First-principles data

| formula | case | theory | remark | result |
|---|---|---|---|---|
| bare Mo(110) | reaction Ru(EtCp)2 → Ru(EtCp)* + EtCp* (Ru(EtCp)2 = bis(ethylcyclopentadienyl)ruthenium), 1.12 nm² cell, gas at 10 Pa | transition-state theory on rev-vdW-DF2//r2SCAN+rVV10 | this method missed its lab check on sticking probabilities; a higher saddle may lie on the way; crowded by its periodic images; the adsorbed molecule has a nearly broken bond; with estimated vibrations | log10(net TOF / s⁻¹) at 150 °C, without competing reactions 3.2; log10(net TOF / s⁻¹) at 250 °C, without competing reactions 4.1; log10(net TOF / s⁻¹) at 350 °C, without competing reactions 4.1; log10(net TOF / s⁻¹) at 450 °C, without competing reactions 4.1 |
| amorphous Si3N4 with 4.3 NH2 and 4.3 NH per 100 Å² of surface | reaction N-H* + HfCp(NMe2)3 → N-Hf(C5H5)(NMe2)2* + HNMe2 (HfCp(NMe2)3 = (cyclopentadienyl)tris(dimethylamido)hafnium) at a full inhibitor layer of butyltrihydroxysilane (bound by Si(nBu)(OH)3 + NH2* → SiC4H11O3* + NH3; 3.4 per nm²), less one molecule per cell,, 1.16 nm² cell, gas at 10 Pa | transition-state theory on HSE06-D3(BJ)//r2SCAN+rVV10 | not checked against measurements; an unconfirmed saddle; its edge-sharing tetrahedra may be unusually reactive; one patch of a glass that a learned potential made; the reference layer relaxed to a lower form; the slab has a lower form; with estimated vibrations | log10(net TOF / s⁻¹) at 150 °C, without competing reactions -19.9; log10(net TOF / s⁻¹) at 250 °C, without competing reactions -16.9; log10(net TOF / s⁻¹) at 350 °C, without competing reactions -14.9 |
| methyl-terminated amorphous SiO2 with residual OH (2.8 Si-CH3 and 1.4 OH per nm²), a model of SiOCH | reaction O-H* + Ru(PhEt)(Et-chd) → O-Ru(PhEt)(Et-chd·H)* (Ru(PhEt)(Et-chd) = (1-ethyl-1,4-cyclohexadiene)(ethylbenzene)ruthenium) at a full inhibitor layer of bis(dimethylamino)dimethylsilane (bound by SiMe2(NMe2)2 + H* → SiC4H12N* + C2H7N; 0.7 per nm²), 1.45 nm² cell, gas at 10 Pa | transition-state theory on r2SCAN+rVV10 | not checked against measurements; one patch of a glass that a learned potential made; the product can fall back, so it assumes a further step that takes 1 s; the slab may have a lower form; with estimated vibrations | log10(net TOF / s⁻¹) at 150 °C, without competing reactions -17.2; log10(net TOF / s⁻¹) at 250 °C, without competing reactions -16.2; log10(net TOF / s⁻¹) at 350 °C, without competing reactions -16.2 |
| bare Ru(0001) surface | reaction Ru(acac)2(CO)2 → Ru(acac)2(CO)* + CO* (Ru(acac)2(CO)2 = bis(acetylacetonato)dicarbonylruthenium) at a full inhibitor layer of aniline (bound by aniline → C6H6N* + ½ H2; 1.9 per nm²), less one molecule per cell,, 1.57 nm² cell, gas at 10 Pa | transition-state theory on optB88-vdW//r2SCAN+rVV10 | not checked against measurements; with estimated vibrations | log10(net TOF / s⁻¹) at 150 °C, without competing reactions 4.1; log10(net TOF / s⁻¹) at 250 °C, without competing reactions 4.0; log10(net TOF / s⁻¹) at 350 °C, without competing reactions 3.9 |
| non-crystalline Al2O3 with 7.2 surface OH groups per square nanometer | reaction MoCl5 → MoCl4* + Cl* at a full inhibitor layer of iodoethane (bound by EtI + H* → C2H5* + HI; 4.5 per nm²), less one molecule per cell,, 1.11 nm² cell, gas at 10 Pa | transition-state theory on r2SCAN+rVV10 | not checked against measurements; a higher saddle may lie on the way; a product has no bond to the surface, and might desorb; a surface atom is drawn up, over an unknown barrier; an unconfirmed saddle; one patch of a glass that a learned potential made; other bonds change too; the product can fall back, so it assumes a further step that takes 1 s; the slab has a lower form; with estimated vibrations | log10(net TOF / s⁻¹) at 250 °C, without competing reactions 1.4; log10(net TOF / s⁻¹) at 400 °C, without competing reactions -0.1; log10(net TOF / s⁻¹) at 550 °C, without competing reactions -2.6 |
| bare W(110) surface | reaction Mo(CO)6 → Mo(CO)5* + CO* at a full inhibitor layer of benzaldehyde (bound by benzaldehyde → C7H5O* + ½ H2; 2.0 per nm²), 1.48 nm² cell, gas at 10 Pa | transition-state theory on optB88-vdW//r2SCAN+rVV10 | not checked against measurements; from a constrained structure, not a true saddle; with estimated vibrations | log10(net TOF / s⁻¹) at 150 °C, without competing reactions -4.2; log10(net TOF / s⁻¹) at 250 °C, without competing reactions -3.9; log10(net TOF / s⁻¹) at 350 °C, without competing reactions -3.9 |
| bare (100) face of TiN | reaction Mo(PhEt)2 → C16H19Mo* + H* (by C-H scission, on the surface's metal atoms; Mo(PhEt)2 = bis(ethylbenzene)molybdenum) at a full inhibitor layer of butylphosphonic acid (bound by BuPO3H2 → PC4H10O3* + ½ H2; 5.6 per nm²), 1.78 nm² cell, gas at 10 Pa | transition-state theory on optB88-vdW//r2SCAN+rVV10 | not checked against measurements; a surface atom is drawn up, over an unknown barrier; from a constrained structure, not a true saddle; its electronic state is in doubt; the final products' energy is unknown; with estimated vibrations | log10(net TOF / s⁻¹) at 150 °C, without competing reactions -94.7; log10(net TOF / s⁻¹) at 250 °C, without competing reactions -77.0; log10(net TOF / s⁻¹) at 350 °C, without competing reactions -64.9 |
| bare Cu(111) surface | reaction Co(CO)3(NO) → Co(CO)2(NO)* + CO*, 0.88 nm² cell, gas at 10 Pa | transition-state theory on r2SCAN+rVV10 | this method missed its lab check on sticking probabilities; the product can fall back, so it assumes a further step that takes 1 s | log10(net TOF / s⁻¹) at 150 °C, without competing reactions 4.3; log10(net TOF / s⁻¹) at 250 °C, without competing reactions 2.9; log10(net TOF / s⁻¹) at 350 °C, without competing reactions 0.4; log10(net TOF / s⁻¹) at 450 °C, without competing reactions -1.4 |
| non-crystalline HfO2 with 6.7 surface OH groups per square nanometer | reaction [C2H5S]* + HfCl4 → Cl* + [C2H5S]HfCl3 at a full inhibitor layer of ethanethiol (bound by EtSH + OH* → C2H5S* + H2O; 3.3 per nm²), 1.19 nm² cell, gas at 10 Pa | transition-state theory on rev-vdW-DF2//r2SCAN+rVV10 | not checked against measurements; from a constrained structure, not a true saddle; in the adsorbed product the ligand only bridges to the surface; one patch of a glass that a learned potential made; the constraint may raise the top; the products lie above the transition state; with estimated vibrations | log10(net TOF / s⁻¹) at 150 °C, without competing reactions 2.4; log10(net TOF / s⁻¹) at 250 °C, without competing reactions 1.8; log10(net TOF / s⁻¹) at 350 °C, without competing reactions 1.3 |